gaseous GaF2(OH), name: difluoro(hydroxo)gallium | ωB97M-V without VV10//ωB97X-D3(BJ) (remark: not checked against measurements) | α_iso (static, electronic) 4.37 Å^3
gaseous Al(NCO), name: (isocyanato)aluminium | ωB97M-V without VV10//ωB97X-D3(BJ) (remark: not checked against measurements) | α_iso (static, electronic) 8.97 Å^3
gaseous P(SiH3), name: (silyl)phosphorus | ωB97M-V without VV10//ωB97X-D3(BJ) (remark: not checked against measurements) | α_iso (static, electronic) 8.56 Å^3
gaseous IrF2Cl, name: chlorodifluoroiridium | ωB97M-V without VV10//ωB97X-D3(BJ) (remark: not checked against measurements) | α_iso (static, electronic) 7.75 Å^3
gaseous TiF3(OH), name: trifluoro(hydroxo)titanium | ωB97M-V without VV10//ωB97X-D3(BJ) (remark: not checked against measurements) | α_iso (static, electronic) 5.64 Å^3
gaseous GeCl3(OCH2CF3), name: trichloro(2,2,2-trifluoroethoxy)germane | ωB97M-V without VV10//ωB97X-D3(BJ) (remark: not checked against measurements) | α_iso (static, electronic) 14.8 Å^3
gaseous InMe3(NMe3), name: trimethyl(trimethylamine)indium | ωB97M-V without VV10//ωB97X-D3(BJ) (remark: not checked against measurements) | α_iso (static, electronic) 18.7 Å^3
gaseous Hf(NMe2)3(OMe), name: tris(dimethylamido)(methoxo)hafnium | ωB97M-V without VV10//ωB97X-D3(BJ) (remark: not checked against measurements) | α_iso (static, electronic) 24.7 Å^3
gaseous SnMeF3, name: trifluoro(methyl)tin | ωB97M-V without VV10//ωB97X-D3(BJ) (remark: not checked against measurements) | α_iso (static, electronic) 7.03 Å^3
gaseous Ru(CO), name: carbonylruthenium | ωB97M-V without VV10//ωB97X-D3(BJ) (remark: not checked against measurements) | α_iso (static, electronic) 8.11 Å^3
gaseous SiF4(thf), name: tetrafluoro(tetrahydrofuran)silicon | ωB97M-V without VV10//ωB97X-D3(BJ) (remark: not checked against measurements) | α_iso (static, electronic) 11.0 Å^3
gaseous AlCl2(OiPr), name: dichloro(isopropoxo)aluminium | ωB97M-V without VV10//ωB97X-D3(BJ) (remark: not checked against measurements) | α_iso (static, electronic) 13.5 Å^3
gaseous AsH2(SMe), name: (methanethiolato)arsine | ωB97M-V without VV10//ωB97X-D3(BJ) (remark: not checked against measurements) | α_iso (static, electronic) 10.2 Å^3
gaseous BOCl2, name: dichlorooxoboron | ωB97M-V without VV10//ωB97X-D3(BJ) (remark: not checked against measurements) | α_iso (static, electronic) 6.86 Å^3
gaseous SeHMe, name: hydrido(methyl)selenium | ωB97M-V without VV10//ωB97X-D3(BJ) (remark: not checked against measurements) | α_iso (static, electronic) 6.51 Å^3
gaseous GeMe3F, name: fluorotrimethylgermane | ωB97M-V without VV10//ωB97X-D3(BJ) (remark: not checked against measurements) | α_iso (static, electronic) 10.2 Å^3
gaseous TiCl3(OPh), name: trichloro(phenoxo)titanium | ωB97M-V without VV10//ωB97X-D3(BJ) (remark: not checked against measurements) | α_iso (static, electronic) 24.0 Å^3
gaseous Mo(C4H6)(CO)3, name: (butadiene)tricarbonylmolybdenum | ωB97M-V without VV10//ωB97X-D3(BJ) (remark: not checked against measurements) | α_iso (static, electronic) 20.9 Å^3
gaseous GeH2(vinyl), name: dihydrido(vinyl)germanium | ωB97M-V without VV10//ωB97X-D3(BJ) (remark: not checked against measurements) | α_iso (static, electronic) 9.35 Å^3
gaseous Si(O)H, name: hydridooxosilicon | ωB97M-V without VV10//ωB97X-D3(BJ) (remark: not checked against measurements) | α_iso (static, electronic) 4.96 Å^3
gaseous Nb(vinyl)Cl4, name: tetrachloro(vinyl)niobium | ωB97M-V without VV10//ωB97X-D3(BJ) (remark: not checked against measurements) | α_iso (static, electronic) 19.5 Å^3
gaseous XeF2, name: xenon difluoride | ωB97M-V without VV10//ωB97X-D3(BJ) (remark: not checked against measurements) | α_iso (static, electronic) 5.26 Å^3
gaseous MoF4(OH), name: tetrafluoro(hydroxo)molybdenum | ωB97M-V without VV10//ωB97X-D3(BJ) (remark: not checked against measurements) | α_iso (static, electronic) 7.00 Å^3
gaseous Se(SiH3), name: (silyl)selenium | ωB97M-V without VV10//ωB97X-D3(BJ) (remark: not checked against measurements) | α_iso (static, electronic) 8.43 Å^3
gaseous Si(CH2tBu)Cl3, name: trichloro(neopentyl)silane | ωB97M-V without VV10//ωB97X-D3(BJ) (remark: not checked against measurements) | α_iso (static, electronic) 18.7 Å^3
gaseous GaH2Me, name: dihydrido(methyl)gallium | ωB97M-V without VV10//ωB97X-D3(BJ) (remark: not checked against measurements) | α_iso (static, electronic) 6.68 Å^3
gaseous Mo(O)HCl, name: chlorohydridooxomolybdenum | ωB97M-V without VV10//ωB97X-D3(BJ) (remark: not checked against measurements) | α_iso (static, electronic) 8.65 Å^3
gaseous [ZnCl2]2, name: zinc dichloride dimer | ωB97M-V without VV10//ωB97X-D3(BJ) (remark: not checked against measurements) | α_iso (static, electronic) 15.0 Å^3
gaseous Nb(NtBu), name: (tert-butylimido)niobium | ωB97M-V without VV10//ωB97X-D3(BJ) (remark: not checked against measurements) | α_iso (static, electronic) 24.1 Å^3
gaseous W(CO)5(OH2), name: aquapentacarbonyltungsten | ωB97M-V without VV10//ωB97X-D3(BJ) (remark: not checked against measurements) | α_iso (static, electronic) 20.6 Å^3
gaseous InMe(NHtBu), name: (tert-butylamido)(methyl)indium | ωB97M-V without VV10//ωB97X-D3(BJ) (remark: not checked against measurements) | α_iso (static, electronic) 18.0 Å^3
gaseous HfCl(OH)3, name: chlorotrihydroxohafnium | ωB97M-V without VV10//ωB97X-D3(BJ) (remark: not checked against measurements) | α_iso (static, electronic) 9.62 Å^3